Cu2ZnGeSe2S2 [Pmn21] | r²SCAN | volume 20.1 Å³ per atom